[rVV10] ZrSnS2Se2 [Pmn21], two-dimensional (2D) nanosheet, 2-layer-thick film: ionisation energy = 6.28 eV
[WC] Ba4PbAt4, (001) thin film, slab thickness of about 11 Å, indexed in the ordered cell, At atoms nearest the surface replaced with Br: ionisation energy = 3.04 eV
[HSE] Cs2RhF4Cl2 (100) [I4/mmm], film 3.5 angstroms in thickness: ionisation energy = 7.31 eV
[r²SCAN] Pd2GeO6, two-dimensional (2D) nanosheet: ionisation energy = 8.30 eV
[LDA] Tl2ZrBr6 [R-3], sheet, 1 layer: ionisation energy = 6.89 eV
[r²SCAN+D3(BJ)-ATM] MgCdZn2Te4 (11-20) [R3m], film 6.6 angstroms in thickness: ionisation energy = 5.59 eV
[HISS] GaAl4As3Sb2 (100) [I-4m2], film 6.2 angstroms in thickness: ionisation energy = 5.58 eV
[GGA-PBEsol] Na2US3 (010) [C2/m], film 5.9 angstroms in thickness: ionisation energy = 3.44 eV
[LDA] Cs2MgCl4 (100) [I4/mmm], film 12.6 angstroms in thickness: ionisation energy = 5.86 eV
[r²SCAN+D3(BJ)] SnSSe (110) [F-43m], film 9.4 angstroms in thickness: ionisation energy = 5.74 eV
[LDA] Pb3Sn2S2Se3 (11-20) [R3m], film 6.3 angstroms in thickness (remark: doubtful: the cells may differ in a second way, such as a distortion that only some of them made, so their differences needn't come from the stated change): ionisation energy = 4.72 eV
[EV93] Tl2SeCl2Br4 (101) [I4/m], film 5.8 angstroms in thickness: ionisation energy = 6.27 eV
[GGA-PBEsol] CsYSnCl6 (11-20) [P312], film 14.3 angstroms in thickness: ionisation energy = 6.33 eV
[GGA-PBEsol] Pb2O3 (001) [P21/c], film 7.2 angstroms in thickness: ionisation energy = 5.56 eV
[r²SCAN+rVV10] HfSn2S4Se2 [C2/m], two-dimensional (2D) nanosheet, 1-layer slab: ionisation energy = 6.33 eV
[GGA-PBEsol] Li2Ba2ZrS5 (010) [C2/m], film 6.0 angstroms in thickness: ionisation energy = 4.46 eV
[GGA-PBEsol] K2MnHgCl6 (110) [P-1], film 10.8 angstroms in thickness (remark: not the ground state): ionisation energy = 5.76 eV
[HISS+SOC] Ba2MgAsSb (100) [Cmc21], film 9.5 angstroms in thickness: ionisation energy = 3.88 eV
[HISS] SrCa5Se6 (010) [C2/m], film 18.9 angstroms in thickness: ionisation energy = 5.22 eV
[SCAN+rVV10] KClF2 (11-20) [R-3m], film 13.0 angstroms in thickness: ionisation energy = 6.66 eV
[HLE17] SrMgBiI [R-3m], two-dimensional (2D) nanosheet, 2-layer-thick film: ionisation energy = 6.12 eV
[r²SCAN] K2OsO2Cl4 [I4/mmm], (101) surface, 5.4 Å film: ionisation energy = 6.40 eV
[GGA-PBEsol] Ga4AlN2P3 (11-20) [R3m], film 5.4 angstroms in thickness: ionisation energy = 5.31 eV
[HSE] Cd2OS [Cm], (010) surface, 9.7 Å film: ionisation energy = 6.34 eV
[HISS] Mg2HgZn2Te5 (100) [Imm2], film 6.7 angstroms in thickness: ionisation energy = 6.07 eV
[r²SCAN] GaAl3P3As, (11-20) thin film, slab thickness of about 10 Å, indexed in the ordered cell, As atoms nearest the surface replaced with Sb: ionisation energy = 5.70 eV
[HSE] Na3Ba3As2Bi (10-10) [P-62m], film 14.2 angstroms in thickness: ionisation energy = 2.30 eV
[HISS+SOC] LaAlWO6 (11-20) [P312], film 7.6 angstroms in thickness: ionisation energy = 8.32 eV
[HSE] TlCdBr3 (001) [Pnma], film 7.6 angstroms in thickness: ionisation energy = 7.03 eV
[GGA-PBEsol] Tl3Cd2I7 (010) [Pbam], film 22.1 angstroms in thickness: ionisation energy = 5.66 eV
[LDA] Pb2Bi2S5 [P-3m1], two-dimensional (2D) nanosheet, 2-layer-thick film: ionisation energy = 6.28 eV
[LDA] chalcopyrite AgInSe2 (110) [I-42d], film 10.7 angstroms in thickness: ionisation energy = 5.86 eV